transition-state theory on r²SCAN+rVV10 predicts that the reaction O-H* + HfCp(NMe2)3 → O-Hf(C5H5)(NMe2)2* + HNMe2 (HfCp(NMe2)3 = (cyclopentadienyl)tris(dimethylamido)hafnium) at a full inhibitor layer of butylphosphonic acid (bound by BuPO3H2 + OH* → PC4H10O3* + H2O; 3.4 per nm²) on amorphous SiO2 with 4.1 OH/nm² (1.45 nm² slab cell, gas phase at 10 Pa) (remark: not checked against measurements; from a constrained structure, not a true saddle; one patch of a glass that a learned potential made; the separated products may be too high; the slab has a lower form; the true top may be higher; with estimated vibrations) has a log10 of the net rate per site in s⁻¹, ignoring competing reactions (150 °C) of -25.9, a log10 of the net rate per site in s⁻¹, ignoring competing reactions (250 °C) of -21.9 and a log10 of the net rate per site in s⁻¹, ignoring competing reactions (350 °C) of -19.2.